r²SCAN gives the Si_As defect in Fe3As in #223 (1 out of 8) a near-Fermi-level density of states (DOS, window half-width ≈ 0.4 eV) of 0.512 states/eV per atom, a spin polarisation in the vicinity of the Fermi level of -39.99 % and a maximum spin magnetic moment on a single atom of 2.766 Bohr magnetons.
HSE12s predicts that the Va_Ga^0 defect in LaY2Ga6 in #162 (calculated in a cell of 27 atoms) has a near-Fermi-level density of states (DOS, window half-width ≈ 0.4 eV) of 0.443 states/eV per atom.
r²SCAN predicts that Hf3Rh2Al3 in P-62m has a near-Fermi-level density of states (DOS, window half-width ≈ 0.4 eV) of 0.458 states/eV per atom.
r²SCAN+SOC gives the Al_Zn defect in BaSr4Zn in #123 (1 out of 4) a near-Fermi-level density of states (DOS, window half-width ≈ 0.4 eV) of 1.142 states/eV per atom.
GAM predicts that MgHfZnCd in #47 has a near-Fermi-level density of states (DOS, window half-width ≈ 0.4 eV) of 0.441 states/eV per atom and an E_mix (ref. MgHfZn2 and MgHfCd2, both P4/mmm) of 27.59 meV atom⁻¹.
BEEF-vdW predicts that the Ru_Fe defect in FeCo2NiB4 in #6 (1 out of 4) has a near-Fermi-level density of states (DOS, window half-width ≈ 0.4 eV) of 0.401 states/eV per atom.
GGA-PBEsol predicts that Co5Al4Ge in #123 has a near-Fermi-level density of states (DOS, window half-width ≈ 0.4 eV) of 0.526 states/eV per atom, a spin polarisation in the vicinity of the Fermi level of 13.22 % and a maximum spin magnetic moment on a single atom of 0.559 Bohr magnetons.
DFT-LDA predicts that Pt2Ge in #139 has a near-Fermi-level density of states (DOS, window half-width ≈ 0.4 eV) of 0.286 states/eV per atom.
WC gives CuNi2In in #63 a near-Fermi-level density of states (DOS, window half-width ≈ 0.4 eV) of 0.576 states/eV per atom.
HSE predicts that Zr11TaCo2Ga4 in #38 has a near-Fermi-level density of states (DOS, window half-width ≈ 0.4 eV) of 0.807 states/eV per atom.
v2-sregTM predicts that the Va_W^0 defect in WAl5 in #2 (calculated in a cell of 36 atoms) has a near-Fermi-level density of states (DOS, window half-width ≈ 0.4 eV) of 0.296 states/eV per atom.
r²SCAN gives Nb8B4Sn2SeS in #44 (remark: doubtful: the average over energy may be far from the value at the Fermi level itself, and can even change the other way) a near-Fermi-level density of states (DOS, window half-width ≈ 0.4 eV) of 0.384 states/eV per atom.
HSE predicts that the Va_Rh^0 defect (next to 2 Ni and 10 Rh) in Rh7Ni in #225 (calculated in a cell of 32 atoms) has a near-Fermi-level density of states (DOS, window half-width ≈ 0.4 eV) of 0.779 states/eV per atom, a spin polarisation in the vicinity of the Fermi level of -5.08 % and a maximum spin magnetic moment on a single atom of 1.495 Bohr magnetons.
r²SCAN predicts that the Rh_Au defect in L12 Au3Cu (1 out of 24) has a near-Fermi-level density of states (DOS, window half-width ≈ 0.4 eV) of 0.282 states/eV per atom.
r²SCAN+D3(BJ) gives a neutral Se vacancy (next to 3 Hf) in HfTaS2Se2 in P3m1 (24-atom cell) a near-Fermi-level density of states (DOS, window half-width ≈ 0.4 eV) of 0.480 states/eV per atom.
r²SCAN predicts that the Co_Ni defect (site 1 of 3) in Pd2Ni5 in #166 (Co doping level: 20%) has a near-Fermi-level density of states (DOS, window half-width ≈ 0.4 eV) of 1.080 states/eV per atom, a spin polarisation in the vicinity of the Fermi level of -71.07 %, a net spin magnetic moment per cell of 5.399 Bohr magnetons and a maximum spin magnetic moment on a single atom of 2.017 Bohr magnetons.